Simulation summary

Trihydrido(trimethylamine)aluminium adsorbed on a full inhibitor layer of aniline (bound by aniline → C6H6N* + ½ H2; 1.9 per nm²) on clean (0001) facet of Ru (surface cell area 1.57 nm², p = 10 Pa) was studied in transition-state theory on optB88-vdW//r2SCAN+rVV10 (remark: not checked against measurements; with estimated vibrations), where its log10(equilibrium coverage) of the molecularly adsorbed species at 250 °C, as a fraction of sites and with reactions neglected equals 0.0.
P-toluidine adsorbed on clean (110) facet of W (surface cell area 1.13 nm², p = 10 Pa) was studied in transition-state theory on r2SCAN+rVV10, where its log10(equilibrium coverage) of the molecularly adsorbed species at 250 °C, as a fraction of sites and with reactions neglected equals 0.0.
Within transition-state theory on r2SCAN+rVV10, HfCl4 adsorbed on a full inhibitor layer of pivalic acid (bound by tBuCOOH + OH* → C5H9O2* + H2O; 2.8 per nm²) on amorphous SiO2 with 4.1 OH/nm² (surface cell area 1.45 nm², p = 10 Pa) (remark: not checked against measurements; one patch of a glass that a learned potential made; the slab has a lower form; with estimated vibrations) is found to have a log10(equilibrium coverage) of the molecularly adsorbed species at 250 °C, as a fraction of sites and with reactions neglected of -3.1.
Dicarbonyl(methylcyclopentadienyl)(nitrosyl)molybdenum adsorbed on a full inhibitor layer of (dimethylamino)trimethylsilane (bound by SiMe3(NMe2) → SiC5H14N* + ½ H2; 2.0 per nm²), less one molecule per cell, on clean (110) facet of Mo (surface cell area 1.54 nm², p = 10 Pa) was studied in transition-state theory on rev-vdW-DF2//r2SCAN+rVV10 (remark: not checked against measurements; the adsorbed molecule has taken so much charge that it has all but reacted; with estimated vibrations), where its log10(equilibrium coverage) of the molecularly adsorbed species at 250 °C, as a fraction of sites and with reactions neglected equals 0.0.
GaCl3 adsorbed on a full inhibitor layer of (dimethylamino)trimethylsilane (bound by SiMe3(NMe2) + H* → SiC3H9* + C2H7N; 2.7 per nm²) on amorphous Al2O3 with 7.2 OH/nm² (surface cell area 1.11 nm², p = 10 Pa) was studied in transition-state theory on rev-vdW-DF2//r2SCAN+rVV10 (remark: not checked against measurements; one patch of a glass that a learned potential made; the slab has a lower form; with estimated vibrations), where its log10(equilibrium coverage) of the molecularly adsorbed species at 250 °C, as a fraction of sites and with reactions neglected equals -3.4.
Within transition-state theory on optB88-vdW//r2SCAN+rVV10, tetraisopropoxohafnium adsorbed on a full inhibitor layer of acetylacetone (enol) (bound by Hacac → C5H7O2* + ½ H2; 2.7 per nm²) on clean (111) facet of Cu (surface cell area 1.48 nm², p = 10 Pa) (remark: not checked against measurements; the inhibitors move aside, over an unknown barrier; with estimated vibrations) is found to have a log10(equilibrium coverage) of the molecularly adsorbed species at 250 °C, as a fraction of sites and with reactions neglected of -4.7.
HfCl4 adsorbed on a full inhibitor layer of butylphosphonic acid (bound by BuPO3H2 + OH* → PC4H10O3* + H2O; 3.3 per nm²) on amorphous HfO2 with 6.7 OH per nm² (1.19 nm² cell, gas at 10 Pa) was studied in transition-state theory on HSE06-D3(BJ)//r2SCAN+rVV10 (remark: not checked against measurements; it binds more strongly between the inhibitors; one patch of a glass that a learned potential made; rates may be too high at low temperature; with estimated vibrations), where its log10(equilibrium coverage) of the molecularly adsorbed species at 250 °C, as a fraction of sites and with reactions neglected equals -0.9.
MoO2Cl2 adsorbed on a full inhibitor layer of benzoic acid (bound by PhCOOH + NH2* → C7H5O2* + NH3; 4.3 per nm²), less one molecule per cell, on amorphous Si3N4 with 4.3×10¹⁴ cm⁻² NH2 and 4.3×10¹⁴ cm⁻² NH (surface cell area 1.16 nm², p = 10 Pa) was studied in transition-state theory on optB88-vdW//r2SCAN+rVV10 (remark: not checked against measurements; one patch of a glass that a learned potential made; the slab has a lower form; with estimated vibrations), where its log10(equilibrium coverage) of the molecularly adsorbed species at 400 °C, as a fraction of sites and with reactions neglected equals -7.7.
Within transition-state theory on r2SCAN+rVV10, bis(ethylcyclopentadienyl)ruthenium adsorbed on a full inhibitor layer of trimethoxy(propyl)silane (bound by Si(nPr)(OMe)3 + H* → SiC5H13O2* + CH4O; 2.3 per nm²) on monoclinic ZrO2(-111), hydroxylated (4.5 bridging OH per nm²) (surface cell area 1.33 nm², p = 10 Pa) (remark: not checked against measurements; with estimated vibrations) is found to have a log10(equilibrium coverage) of the molecularly adsorbed species at 250 °C, as a fraction of sites and with reactions neglected of -8.6.
Diethyl sulfide adsorbed on pristine (100) surface of TiN (surface cell area 1.16 nm², p = 10 Pa) was studied in transition-state theory on optB88-vdW//r2SCAN+rVV10 (remark: not checked against measurements), where its log10(equilibrium coverage) of the molecularly adsorbed species at 250 °C, as a fraction of sites and with reactions neglected equals -3.1.